Simulation summary

According to PBE0-D3(BJ)//ωB97X-D3(BJ), the gas-phase dipolar dissociation e⁻ + SnCl2(NH3) → SnCl2⁻ + NH3⁺ + e⁻ (remark: not checked against measurements) has a thermochemical threshold energy at 0 K of 9.32 eV. At the r2SCAN meta-GGA level, C on Si's site next to S on O's site in α-quartz SiO2 in P3221 (charge 0) (remark: such values missed their lab check) shows an initial-state O 1s binding-energy shift from the perfect crystal (one atom 3.7 Å from the defect's centre) of -0.03 eV, an initial-state O 1s binding-energy shift from the perfect crystal (one atom 3.9 Å from the defect's centre) of 0.00 eV and an initial-state O 1s binding-energy shift from the perfect crystal (one atom 4.0 Å from the defect's centre) of 0.14 eV. According to ωB97M-V//ωB97X-D3(BJ), the gas-phase dissociation HfEt → Hf + C2H5 (remark: not checked against measurements; an atom's spin-orbit lowering may be too small) has a bond dissociation energy at 0 K of 2.71 eV. At the HSE06 hybrid DFT level, Ti on the Ga site in zinc-blende GaAs in F-43m, #216 (charge +1) (remark: from a small supercell, whose images affect the defect strongly) shows a distance from Ti to As (the 4 nearest As) of 2.47 Å and a stretching force constant between Ti and As (the 4 nearest As) of 7.3 eV/Å². At the RPBE at r2SCAN's lattice level, a vacancy of Al next to interstitial H in alpha-Al2O3 in R-3c (charge -2, C1 symmetry, local vibrational mode: the 2nd highest of 3, a bend or wag of H across its bond to O) shows a harmonic wavenumber of 1049 cm-1. At the ωB97X-D3(BJ) level, the reactant complex of the gas-phase protolysis TaCl5 + HCOOH → Ta(HCOO)Cl4 + HCl (singlet) shows an entropy at 298 K and 1 bar relative to the separated reactants of -157.4 J/(mol K) and a total Hirshfeld charge on the first reactant's atoms of -0.20 e. At the DFT (PBEsol) level, LuPb3 in Pm-3m, #221 (r2SCAN structure) shows a product ρλ of resistivity and mean free path (constant mean free path) of 10.0 ×10⁻¹⁶ Ω m². At the harmonic transition-state theory on RPBE//rev-vdW-DF2 level, Mo(CH2CHCCH2)(ads) → Mo(ads) + CH2CHCCH2(ads) on Mo(110) shows a log10 of the backward rate constant in s⁻¹ (300 °C, per site at unit coverages) of 6.8. At the r2SCAN meta-GGA level, NaCl-type Al0.83Sc0.17N with O substituting 12.5% of the anions, charge-balanced by vacancies on 4.17% of the cation sites (stress-free, one quasi-random Al38Sc8N42O6 cell) (remark: not checked against measurements) shows a lattice constant a of 4.127 Å. According to transition-state theory on HSE06-D3(BJ)//r2SCAN+rVV10, ethanol adsorbed on a-Si3N4 with 4.3 NH2/nm² and 4.3 NH/nm² (1.16 nm² cell, gas at 10 Pa) (remark: not checked against measurements; one patch of a glass that a learned potential made; the slab has a lower form) has a log10 of the equilibrium fractional coverage by the intact molecule, ignoring reactions (250 °C) of -4.6. According to rev-vdW-DF2, an ordered monolayer of the phosphonic acid C12H27O3P (R-PO(OH)2 → RPO3* + H2, R = dodecyl) on clean TiN(100) surface (remark: this kind of calculation missed its lab check) has a packing density with the lowest energy per molecule (out of 3.2, 3.74 and 4.48) of 3.20 molecules/nm². At the ωB97M-V//ωB97X-D3(BJ) level, removal of one neutral hydrogen atom from CH2FI⁺ in vacuum to leave CHFI⁺ (remark: not checked against measurements) shows a dissociation energy at 0 K of 2.62 eV.